First-principles data

At the harmonic transition-state theory on rev-vdW-DF2 level, the reaction Ru(cymene)* + O* → Ru* + cyclo[C(CH(CH3)2)CH(O)CHC(CH3)CHCH]* on Ru(0001) (cymene: p-cymene) (remark: this method missed its lab check on barriers; the saddle is only one stage's, and another may be higher; DFT didn't follow the whole path) shows a log10 of the forward rate constant in s⁻¹ (200 °C, per site at unit coverages) of -9.8, a log10 of the forward rate constant in s⁻¹ (300 °C, per site at unit coverages) of -6.0, a log10 of the forward rate constant in s⁻¹ (400 °C, per site at unit coverages) of -3.4 and a log10 of the backward rate constant in s⁻¹ (300 °C, per site at unit coverages) of 4.9.

At the harmonic transition-state theory on r2SCAN+rVV10//rev-vdW-DF2 level, MoO2F(ads) → MoO2(ads) + F(ads) on Mo(110) at a Si precoverage of 16.9 nm⁻² (A = 1.12 nm²) (remark: the same calculation in rev-vdW-DF2 missed its lab check on clean surfaces' barriers; the surface itself rearranges; the layer rearranges into a higher form than its reference, and a lower one may exist; an adsorbed state may be short-lived; the barrier may be too high, as the path starts above the reactants' lowest state) shows a log10 of the forward rate constant in s⁻¹ (200 °C) of 3.8, a log10 of the forward rate constant in s⁻¹ (300 °C) of 5.4 and a log10 of the forward rate constant in s⁻¹ (400 °C) of 6.6.

According to harmonic transition-state theory on optB88-vdW//rev-vdW-DF2, the reaction AlCl2* → AlCl* + Cl* on Rh(211) (remark: the same calculation in rev-vdW-DF2 missed its lab check on barriers) has a log10 of the forward rate constant in s⁻¹ (200 °C) of 12.3, a log10 of the forward rate constant in s⁻¹ (300 °C) of 12.3, a log10 of the forward rate constant in s⁻¹ (400 °C) of 12.3 and a log10 of the backward rate constant in s⁻¹ (300 °C, per site at unit coverages) of 8.4.